Calculated properties

Crystal  Space group  Functional  Average formation energy E_f for a vacancy set [eV]
HoBeSi  I41md, no. 109  r2SCAN  2.57
B33 ZrAl  -  r2SCAN  2.48
TiNbCoNiSi2  Pmn21  r2SCAN  2.57
BaLaNd2Au3  Cmcm, no. 63  r2SCAN  1.31
LuSc2Ge3  Cmcm, no. 63  r2SCAN  1.76
Ti3W2NiCu3  I4mm, no. 107  r2SCAN  1.80
CoRu2Si3  P212121, no. 19  r2SCAN  1.47
Y5MgAl3  P63/mcm, no. 193  r2SCAN  1.27
V2Tc  Cmmm  r2SCAN  3.27
BaLaAg10  Pmmm, no. 47  r2SCAN  0.81
Zr4Fe3RuGe4  P-42m, no. 111  r2SCAN  2.21
D03 Fe3Ge  -  r2SCAN  0.28